{"compound": "SiAs4Se8", "space_group": "F-43m, no. 216", "system": "antisite Se on the As sublattice", "method": "HSE06", "transition level above valence band (+1/0) [eV]": 0.63, "transition level below conduction band (+1/0) [eV]": 0.40, "transition level above valence band (0/-1) [eV]": 0.78, "transition level below conduction band (0/-1) [eV]": 0.25}
{"compound": "Sc5AlSn3", "space_group": "P63/mcm", "method": "r²SCAN", "elastic constant (C11) [GPa]": 139, "elastic constant (C12) [GPa]": 57.1, "elastic constant (C13) [GPa]": 41.8, "elastic constant (C33) [GPa]": 131, "elastic constant (C44) [GPa]": 44.8}
{"compound": "Ca2Au2Pb", "space_group": "P4/mbm", "method": "r²SCAN", "field gradient Vzz (Au) [×10²¹ V/m²]": 23.8, "field gradient's asymmetry (Au)": 0.27}
{"compound": "Sr4Cu2O7", "space_group": "P2_1/c, no. 14", "method": "r2SCAN + SOC", "remark": "The undoped crystal's own electrons and holes change the coefficient by 10 μV/K or more up to 10¹⁹ per cm³ at 900 K, and the second set's often at heavier doping and lower temperature too. Those values hang on the gap, and on giving electrons and holes the same relaxation time. r2SCAN usually makes a gap too narrow", "undoped conductivity over relaxation time (900 K) [×10¹⁸ per Ω m s]": 0.012}
{"compound": "SrCa8Mg2", "space_group": "C2/m, no. 12", "method": "r²SCAN", "states at Fermi level [per eV per atom]": 0.80, "unenhanced Sommerfeld coefficient [mJ/(mol K²)]": 20.7}
{"compound": "MgInAlF6", "space_group": "P312", "method": "r²SCAN", "rms displacement at 298 K (F, c) [Å]": 0.143, "rms displacement at 298 K (F, perpendicular to c) [Å]": 0.123}
{"compound": "Ni14ZnAl", "space_group": "Amm2, no. 38", "method": "r2SCAN + SOC", "magnetic anisotropy constant [MJ/m³]": 0.18, "magnetic anisotropy energy [meV per magnetic atom]": 0.017, "magnetic anisotropy field [T]": 0.82, "magnetic hardness parameter": 0.85}
{"compound": "CrVS3", "space_group": "P2_1/m, no. 11", "method": "r2SCAN + SOC", "orbital moments (spins along b, Cr) [μB]": -0.014, "orbital moments (spins along [1 0 −0.15], Cr) [μB]": -0.015, "orbital moments (spins along [1 0 −0.15], V) [μB]": -0.023}
{"compound": "KFeNpN3", "space_group": "P-1, no. 2", "method": "r2SCAN shifted to the HSE06 gap", "onset of direct absorption at 10 per μm [eV]": 1.82, "direct absorption at 589 nm [per μm]": 13}
{"compound": "Rb3NaAu2As2", "space_group": "Pm, no. 6", "method": "r2SCAN+rVV10", "quadrupole coupling size (Au) [MHz]": 674, "highest NQR line (Au) [MHz]": 339}
{"compound": "SrCaMnTiO6", "space_group": "P4mm", "method": "r2SCAN + SOC", "orbital moments (spins along c, Mn) [μB]": -0.017, "orbital moments (spins along a, Mn) [μB]": -0.015}
{"compound": "orthorhombic La2TiO5", "system": "Mn on the Ti site", "method": "r2SCAN with HSE06 band edges", "remark": "further charges may be stable", "zero phonon line (hole capture at charge -1) [eV]": 2.61, "relaxation energy (hole capture at charge -1) [eV]": 1.18, "mean phonon energy (hole capture at charge -1) [meV]": 62, "lower bound on the Huang Rhys factor (hole capture at charge -1)": 19.1, "classical barrier to nonradiative capture (hole capture at charge -1) [eV]": 0.44, "emission peak if radiative (hole capture at charge -1) [eV]": 1.43}
{"compound": "Ge2As2Se5", "space_group": "P-3m1, no. 164", "system": "Se-site vacancy, site 2d at 1/3 2/3 0.41", "method": "HSE06", "remark": "further charges may be stable; By its imaginary polar vibration the perfect crystal would distort at 0 K, and these numbers are for the undistorted form", "transition level above valence band (+2/0) [eV]": 0.26, "transition level below conduction band (+2/0) [eV]": 0.48}
{"compound": "(O2)RhF5", "space_group": "C2/m, no. 12", "method": "r2SCAN+rVV10", "plasma frequency [eV]": 0.97, "rms Fermi velocity [×10⁵ m/s]": 0.78, "resistivity times mean free path [×10⁻¹⁶ Ω m²]": 43.0, "lowest plasma frequency [eV]": 0.59, "highest plasma frequency [eV]": 1.36, "resistivity times mean free path along best axis [×10⁻¹⁶ Ω m²]": 24.5}
{"compound": "amorphous SiO2 with a Zr3Pt metal gate", "method": "r²SCAN", "remark": "a learned potential made the glass; the effective work function missed its lab check", "unrelaxed work of separation [J/m²]": 2.687}
{"compound": "Mg2AgAu", "space_group": "P4/mmm, no. 123", "method": "r²SCAN", "field gradient Vzz (Au) [×10²¹ V/m²]": 4.72, "field gradient's asymmetry (Au)": 0.00, "quadrupole coupling size (Au) [MHz]": 62.4, "highest NQR line (Au) [MHz]": 31.2}